Computed values

| Formula | Case | Theory | Remark | Nuclear quadrupole coupling constant C_Q of ⁶⁷Zn [MHz] |
|---|---|---|---|---|
| amorphous InGaZnO$_{4}$ (a-InGaZnO$_{4}$) | Zn atom (bonded to 4 O; 2.53 Å from the defect) at an O vacancy holding two H (charge +2; as one H on metal and a hydroxyl; the missing O was bonded to 2 In and 1 Ga; nearest metals Ga at 1.8 Å, In at 2.1 Å, In at 3.0 Å, Ga at 3.7 Å and Ga at 3.7 Å) | LAK on r2SCAN geometries | such values missed their lab check; a learned potential made the glass | -30.8 |